r²SCAN+D4 gives CaGa2O4 (space group P21) a conduction-band effective mass of 0.38 m_e. DFT-PBEsol gives TaRhCu₂ (space group #119) (remark: without LO-TO splitting) an ω_max(Γ) of 228 cm^-1.